Computed values

Crystal, Method, C-N distance in the transition state (breaking bond) [Å], Magnitude of the transition state's imaginary frequency (rigid slab) [cm-1], Net Bader charge on the adsorbate in the transition state [e], Zero-point correction to the forward barrier [eV]
CH3NC(CH2)N* → CH2CN* + CH3N* on Al-terminated NiAl(100), rev-vdW-DF2, 2.07, 219, -2.44, -0.09